DFT results

According to vdW-DF-cx, Sr3CaZn4O8 (space group Pm) (remark: doubtful: it includes the strain energy of another functional's geometry) has an energy of mixing from SrZnO2 and CaZnO2 in the Pnma structure of 12.56 meV/atom.

According to r2SCAN meta-GGA, orthorhombic SrCaZn<sub>2</sub>O<sub>4</sub> (space group Pmn2<sub>1</sub>, No. 31) has an energy of mixing from SrZnO2 and CaZnO2 in the Pnma structure of 14.35 meV/atom.

According to DFT (PBEsol), monoclinic SrCa<sub>3</sub>Zn<sub>4</sub>O<sub>8</sub> (space group Pm, No. 6) has an energy of mixing from SrZnO2 and CaZnO2 in the Pnma structure of 9.961 meV/atom.